According to r²SCAN+rVV10, the SiCl₄/MgO(100) adsorption system with a bare substrate (coverage 0.71 per nm², intact) (remark: a bond of the surface opens) has a closest bonding distance of adsorbate Cl to surface Mg of 2.63 Å, a closest bonding distance of adsorbate Si to surface O of 1.65 Å and a largest change in silicon-chlorine bond length on adsorption of 0.160 Å.